{"formula": "NiPtAgCuTi₄", "sg": "Pmm2", "xc": "SOGGA", "magnetic moment per atom [μB/atom]": 0.04}
{"formula": "Ta₂VFe₃", "sg": "R-3m", "case": "120° spin structure", "xc": "DFT (LDA)", "magnetic moment per atom [μB/atom]": 0.00}
{"formula": "MgVF₆", "sg": "C2/m", "case": "C2/m-ordered, unlike-pair fraction 100%", "xc": "HISS", "magnetic moment per atom [μB/atom]": 0.12}
{"formula": "C₆H₆Cl₆FeO₉Ru₂", "sg": "P-1", "xc": "r2SCAN+SOC", "magnetic moment per atom [μB/atom]": 0.13}
{"formula": "Fe3N2", "sg": "I4/mmm", "xc": "OFR2", "magnetic moment per atom [μB/atom]": 1.17}
{"formula": "Ni₇Co", "sg": "R-3m", "xc": "DFT-HSE06", "magnetic moment per atom [μB/atom]": 0.94}
{"formula": "FrMnBi", "sg": "P4/nmm", "xc": "DFT-PBEsol", "magnetic moment per atom [μB/atom]": 0.00}
{"formula": "Mg2Cu3Si-type Mn₂Co₃Ge", "xc": "r2SCAN+rVV10", "magnetic moment per atom [μB/atom]": 2.15}
{"formula": "NbV₄Co", "sg": "F-43m", "xc": "optPBE-vdW", "magnetic moment per atom [μB/atom]": 0.27}
{"formula": "SrMgCoGa2", "sg": "P4/mmm", "case": "spins alternating (100) planes", "xc": "DFT-r2SCAN", "magnetic moment per atom [μB/atom]": 0.00}
{"formula": "BaFePtP₂", "sg": "F222", "case": "-3% uniaxial deformation along [110]", "xc": "HSE12", "magnetic moment per atom [μB/atom]": 0.00}
{"formula": "Ca2FePbO6", "sg": "I4/m", "xc": "DFT (LDA)", "remark": "not the ground state", "magnetic moment per atom [μB/atom]": 0.22}
{"formula": "LaRuCrSi₂", "sg": "I-4m2", "xc": "DFT-r2SCAN", "magnetic moment per atom [μB/atom]": 0.47}
{"formula": "Fe₂InO", "sg": "I4₁/amd", "xc": "DFT-r2SCAN", "remark": "not the ground state", "magnetic moment per atom [μB/atom]": 0.00}
{"formula": "NiAl2S4", "sg": "C2/m", "xc": "DFT (LDA)", "magnetic moment per atom [μB/atom]": 0.00}
{"formula": "CuMnGaS₃", "sg": "P1", "case": "magnetic configuration: parallel", "xc": "PBEsol+U", "magnetic moment per atom [μB/atom]": 0.83}